DFT results

Compound, Symmetry, System, Method, Remark, Result
AmCl3, No. 176, -, LDA+U, -, largest on-site spin moment 5.763 μB
Ca3YNP2, No. 71, -, MACE-MPA-0+D3(BJ) (machine-learned potential), -, bulk modulus B 70 GPa
GeSi4C, P3m1, -, BEEF-vdW, -, average DOS within approximately ±0.4 eV of the Fermi level 0.211 states/eV per atom
Bi2TeO6, No. 64, -, DFT-LDA, -, calculated energy gap 1.4 eV
CsPtF6, No. 166, "uniaxial strain ∥ [1-100]: -3%, transverse dimensions constant", v2-sregTM, "doubtful: a control may not isolate what it is meant to, or may not be quite as described", average DOS within approximately ±0.2 eV of the Fermi level 1.574 states/eV per atom
La3Ag2NiGa2Sn, No. 46, -, HSE06 hybrid DFT, doubtful: it includes the strain energy of another functional's geometry, formation energy per atom -0.5 eV atom⁻¹
UAu2, No. 65, (001) in-plane biaxial strain of +1%, GGA-PBEsol, -, maximum distance from Au to its first-shell neighbors 3.155 angstrom; lattice strain perpendicular to the (001) planes -0.812 %
Zr4SSe6Te, No. 156, -, HSE06+D3(BJ), -, formation energy per atom -1.5 eV atom⁻¹
CaFeO2, No. 123, P = 4 GPa, OFR2, -, magnetic moment per atom 0.8 μB/atom
Rh3MnAs4, Pm, -, r2SCAN meta-GGA, -, bulk modulus B 118 GPa
Nb5Pb, No. 65, shear strain of +2.4% between the [001] and [100] directions, r2SCAN meta-GGA, -, average DOS within approximately ±0.2 eV of the Fermi level 0.790 states/eV per atom; elastic strain energy 2.468 meV per atom; τ_shear 1.772 GPa
alpha-AgGaO2, -, uniaxial [0001] strain of +1.6%, HSE06+BSE, -, RI at 589 nm (incl. excitons) 2.536